First-principles data

CuRh (101) surface in I4$_{1}$/amd, no. 141, 9.9 Å thick | DFT (PBEsol) | surface energy γ: 2.24 J m-2
CrMo$_{2}$VN$_{4}$ (11$\bar{2}$0) surface in P$\bar{6}$m2, no. 187, 4.1 Å thick | mBEEF (remark: doubtful: it includes the strain energy of another functional's geometry) | surface energy γ: 2.45 J m-2